Computed values

We ran MACE-MPA-0 (machine-learned potential) on TiNiGe2 (space group P4/nmm) (remark: without LO-TO splitting) and found that its highest Γ-point phonon frequency is 265 1/cm.

When monoclinic Al5InSb5As (space group Pm) is calculated with TPSS, the reciprocal of the direction-averaged inverse hole effective mass is 0.170 m_0.

When ScPtAgZn (space group F-43m) is calculated with hybrid DFT (HSE06) (remark: doubtful: it includes the strain energy of another functional's geometry), the E_form is -0.69 eV per atom.

We ran OFR2 on cubic copper silicide (Cu3Si) (space group Pm-3m) and found that its density of states within about 0.2 eV of the Fermi energy is 0.283 states/eV per atom and its average Fermi velocity is 9.849 10⁵ m/s.

When monoclinic Cr-Ir-Ni compound CrIrNi (space group P21/m) is calculated with hybrid DFT (HSE06) (remark: doubtful: it includes the strain energy of another functional's geometry), the E_form is 0.33 eV per atom.

We ran MACE-MPA-0 (machine-learned potential) on tetragonal Mg-Pd-Cu compound Mg4Pd5Cu (space group P4/mmm) and found that its E_form is -0.63 eV per atom.

We ran AM05 on tetragonal W-Co compound W2Co(101) surface (space group I4/mcm) (3.7 Å thick film) (remark: doubtful: it includes the strain energy of another functional's geometry) and found that its E_surf is 3.85 J/m².

We ran DFT (r2SCAN) on tetragonal Hf-Au-Cu compound Hf2Au3Cu (space group P4mm) and found that its unit-cell parameter a is 3.494 angstrom, its length of lattice vector c is 8.634 angstrom, its density is 15.94 g/cm^3, its mean NN distance is 2.794 angstrom and its smallest interatomic separation is 2.725 angstrom.